Simulation summary

DFT (r2SCAN) run on amorphous InGaZnO4 generated with a cooling rate of 270 K/ps, O atom (bonded to 2 In, 1 Ga and 1 Zn; 3.70 Å from the defect) at interstitial H (charge -1; as H on metal; nearest metals Ga at 1.6 Å, Zn at 2.3 Å, Zn at 2.5 Å, In at 3.1 Å and Ga at 3.1 Å) (remark: such values missed their lab check; a learned potential made the glass; usually not the lowest form at this charge) finished: ¹⁷O quadrupolar coupling constant C_Q = 1.66 MHz, electric field gradient asymmetry parameter = 0.72